Calculated properties

Cd3Te2S [Cmc21] was studied in DFT-r2SCAN, where its total magnetic moment per atom equals 0.00 μB/atom.

Within DFT-r2SCAN, YCu2Si2 [I4/mmm] is found to have a total magnetic moment per atom of 0.00 μB/atom.